Computed values

At the r2SCAN+SOC level, PtAgBi2 in P-3m1, trigonal shows a density of states within about 0.2 eV of the Fermi level of 0.399 states/eV per atom and a mean Fermi velocity of 6.109 10⁵ m/s.

According to r2SCAN+D3(BJ)-ATM, VAgAl2 in P4/mmm, tetragonal has a density of states within about 0.2 eV of the Fermi level of 0.350 states/eV per atom and a mean Fermi velocity of 4.368 10⁵ m/s.

At the vdW-DF2 level, the (100) surface of Np2Ni2In in P4/mbm (3.5 Å film) (remark: not the ground state) shows a density of states within about 0.2 eV of the Fermi level of 1.061 states/eV per atom, a spin polarisation near the Fermi level of 50.02 % and a largest spin moment on one atom of 3.950 μB.

At the optB86b-vdW level, ZrNb2Te6 in C2/m shows a density of states within about 0.2 eV of the Fermi level of 0.547 states/eV per atom.

According to r2SCAN, the (11-20) surface of Ba4IrCuZn2 in P-6m2 (6.6 Å film) has a density of states within about 0.2 eV of the Fermi level of 0.841 states/eV per atom.

At the PBEsol level, the (10-10) surface of IrCo in P-3m1 (9.2 Å film) shows a density of states within about 0.2 eV of the Fermi level of 1.360 states/eV per atom, a spin polarisation near the Fermi level of -20.33 % and a largest spin moment on one atom of 1.843 μB.

According to HSE06, a slab model of the (001) surface of MoIrAl (~11 Å thick ({10-10} of the parent hexagonal lattice)) has a density of states within about 0.2 eV of the Fermi level of 0.377 states/eV per atom.

According to r2SCAN, the (10-10) surface of Sc6RuGe2 in P-62m (18.7 Å film) has a density of states within about 0.2 eV of the Fermi level of 0.800 states/eV per atom.

According to LDA, a BaCo2Si2(100) slab in I4/mmm, tetragonal (7.8 Å thick layer) has a density of states within about 0.2 eV of the Fermi level of 1.117 states/eV per atom.

According to optPBE-vdW, Ta3Mo in Pmma, orthorhombic has a density of states within about 0.2 eV of the Fermi level of 0.929 states/eV per atom.

At the r2SCAN level, a slab model of the (001) surface of Rh2B (~8 Å thick, outermost Rh replaced by Au) shows a density of states within about 0.2 eV of the Fermi level of 0.464 states/eV per atom.

At the HISS level, a (110) film of Co2AlSi (about 8 Å thick (on the ordered crystal's own axes)) (remark: doubtful: a missing or small moment may come from starting with too little spin, or none) shows a density of states within about 0.2 eV of the Fermi level of 0.270 states/eV per atom.

According to HISS, a Ti2TaMo6(001) slab in C2/m, monoclinic (8.2 Å thick layer) has a density of states within about 0.2 eV of the Fermi level of 0.649 states/eV per atom.

According to HSE06, a TiRh2Si(100) slab in I4/mmm, tetragonal (5.9 Å thick layer) has a density of states within about 0.2 eV of the Fermi level of 0.326 states/eV per atom.

At the BEEF-vdW level, a HfW2TiO8(100) slab in Imm2, orthorhombic (10.1 Å thick layer) shows a density of states within about 0.2 eV of the Fermi level of 0.335 states/eV per atom.

According to PBEsol, a Ca3FeN3(001) slab in Cmcm, orthorhombic (12.4 Å thick layer) has a density of states within about 0.2 eV of the Fermi level of 0.399 states/eV per atom, a spin polarisation near the Fermi level of 8.93 % and a largest spin moment on one atom of 1.590 μB.

According to r2SCAN+SOC, a LaAg2Zn(11-20) slab in R-3m, rhombohedral (6.9 Å thick layer) has a density of states within about 0.2 eV of the Fermi level of 0.742 states/eV per atom.

According to HSE06, a MgLaSi2(110) slab in I41/amd, tetragonal (6.0 Å thick layer) has a density of states within about 0.2 eV of the Fermi level of 0.424 states/eV per atom.

According to LDA, a slab model of the (100) surface of BaAg2Ge2 (~9 Å thick, outermost Ag replaced by Au) (remark: doubtful) has a density of states within about 0.2 eV of the Fermi level of 0.524 states/eV per atom.

According to HSE06, a Co2Hf3Si4(110) slab in C2/m, monoclinic (3.6 Å thick layer) has a density of states within about 0.2 eV of the Fermi level of 0.444 states/eV per atom.

At the HISS level, a Fe3Pt(100) slab in I4/mmm, tetragonal (5.5 Å thick layer) (remark: doubtful: the run may have ended in a false, metastable or unconverged electronic or spin state) shows a density of states within about 0.2 eV of the Fermi level of 0.216 states/eV per atom, a spin polarisation near the Fermi level of -5.18 % and a largest spin moment on one atom of 3.453 μB.

At the r2SCAN level, La2YSb2 in P4/mbm, tetragonal shows a density of states within about 0.2 eV of the Fermi level of 1.009 states/eV per atom.

According to LDA, an Y2RhNiAl(100) slab in Imm2, orthorhombic (8.2 Å thick layer) has a density of states within about 0.2 eV of the Fermi level of 0.887 states/eV per atom.

According to HSE06, a La2InGe(110) slab in Amm2, orthorhombic (9.4 Å thick layer) has a density of states within about 0.2 eV of the Fermi level of 0.615 states/eV per atom.